Calculated properties

We ran HSE06 on Al on Hf's site in a stack of monoclinic HfO2(010) between TiN(001) electrodes with 7.5 more O per nm² (8.5 Å from the electrode's outer plane at interface 1, in the monoclinic HfO2, at a site bonded to 7 O, 9.4×10¹³ per cm²) (remark: one site in one model; far spins add noise; a hybrid's energy for a metal is a doubtful reference; not checked against measurements) and found that its defect formation energy, Fermi level at that of the electrode, fcc Al and hcp Hf references is 2.75 eV. When the H–Ge complex (H_i–Ge_Si) in β-trisilicon tetranitride (net spin 1 μB at charge -2 and 0 μB at charge -3, in a metastable form at charge -2) is calculated with DD-r²SCAN (remark: it has rearranged away from the named sites; one charge is never the lowest (negative U); the pair isn't bound at some charges; such values missed their lab check), the photon energy of vertical emission on electron capture at charge -2, if radiative is 0.12 eV, the vertical photoionisation energy for electron release from charge state -3 is 3.21 eV, the vertical photoluminescence energy for hole capture at charge -3 is 3.74 eV and the vertical photoionisation energy for hole release from charge state -2 is 6.84 eV. When the reaction Si-O + CH3OH → Si-OCH3 + H-O of one molecule with one Si-O bond in amorphous SiOCN containing 11 atomic percent hydrogen (modeled as Si40O40N18C10H14) (at the bond with the lowest transition state found) is calculated with r²SCAN+rVV10 (remark: barely checked against measurements; the glass is a bond-switching model; probably about 0.2 eV too low, to judge by coupled cluster on molecules), the activation barrier ΔE‡ referenced to the molecule's most stable precursor state at the bond is 0.81 eV. When the Si–Mg complex (Si_B–Mg_B) in hexagonal boron nitride (at the measured lattice, charge +1, spin 1/2, about C1 symmetry, nucleus: N with 3 B at 1.43 to 1.45 Å, 2.39 Å from the atom with the most spin) is calculated with HSE06, the principal component of A(¹⁴N) with the smallest absolute value is 5.71 MHz, the intermediate-magnitude principal value of the ¹⁴N hyperfine tensor is 5.93 MHz, the ¹⁴N hyperfine A-tensor eigenvalue with the largest absolute value is 13.9 MHz and the core polarisation term of the ¹⁴N isotropic HFCC is -2.44 MHz. When a C atom (bonded to 3 H and Si; one of 3 alike) of intact adsorbed SiHMe3 on Ge(100)-p(2×2) (clean, buckled dimers) (coverage 0.78 per nm²) is calculated with r²SCAN ΔSCF on r²SCAN+rVV10 geometries (remark: its lab check passed, but had no case like this), the C 1s binding energy (referenced to the vacuum level of the adsorbate-free surface, calibrated to one measured line) is 289.18 eV. We ran r²SCAN on a Ga atom (bonded to 5 O; 3.10 Å from the defect) at interstitial H (charge -1; as a hydroxyl; nearest metals Ga at 2.3 Å, Ga at 2.5 Å, Ga at 2.7 Å, Ga at 2.8 Å and Ga at 3.0 Å) in a-Ga2O3 (remark: not checked against measurements; a learned potential made the glass; metals trap two of the electrons; includes a lasting rearrangement of the glass; without the cell's charged background, about 0.2 eV higher per unit of positive charge; with the core hole its sign may differ) and found that its initial-state ΔBE(Ga 1s) vs. the Ga mean in the defect-free film is 0.11 eV and its initial-state Ga 1s core-level binding energy shift relative to the same atom in the defect-free structure is 0.28 eV. When the GaN (0001) face bearing H2O on one in four first-layer Ga atoms and OH on all the others, once it has adsorbed 7.6 HCl/nm² (1.05 nm² cell) is calculated with r²SCAN+rVV10 (remark: a rebuilt layer, which a real surface needn't reach; the polar slab has an unscreened field; the starting surface has a lower form), the HOMO level of the slab's upper half relative to vacuum is -7.19 eV and the lowest unoccupied eigenvalue of the upper half of the slab, aligned to the vacuum level is -4.25 eV. We ran RPBE on rescaled rev-vdW-DF2 geometries on atomic B on the Si-terminated hexagonal MoSi2(10-11) surface (1.4 B atoms/nm², most stable site) (remark: the same calculation in rev-vdW-DF2 missed its lab check on pure metals) and found that its E_ads(B) vs. BH3(g) − 3/2 H2(g) (exothermic if < 0) is -0.66 eV.